First-principles data

## low-density non-crystalline InGaZnO4 (mass density 5.53 g/cm³), In atom (neighbours O at 2.07, 2.07, 2.08 and 2.10 Å; nearest metal Zn at 3.09 Å; 2.3 Å from the defect) at an O vacancy holding one H (charge 0; as H on metal; the missing O was bonded to 3 In and 1 Ga; nearest metals In at 1.9 Å, Zn at 2.1 Å, In at 2.3 Å, Ga at 3.0 Å and Ga at 3.5 Å)
LAK on r²SCAN geometries results
remark: a learned potential made the glass; this form is never the stable one in HSE06
N_s↑ − N_s↓ in the atom's PAW sphere: 0.013 electrons
p-projected spin density integrated over the atomic PAW sphere: 0.003 electrons
d-projected spin population within the atomic PAW sphere: 0.002 electrons